DFT results

amorphous InGaZnO4, In atom (neighbours O at 2.10, 2.11, 2.12, 2.14, 2.15 and 2.51 Å; nearest metal Zn at 3.09 Å; 3.1 Å from the defect) at interstitial H (charge +1; as a hydroxyl; nearest metals In at 2.5 Å, In at 2.7 Å, Ga at 2.7 Å, Ga at 2.9 Å and In at 3.1 Å) | LAK on r2SCAN geometries (remark: such values missed their lab check, which had only other elements; a learned potential made the glass) | ¹¹⁵In C_Q 254 MHz | asymmetry parameter of the nuclear quadrupole interaction 0.26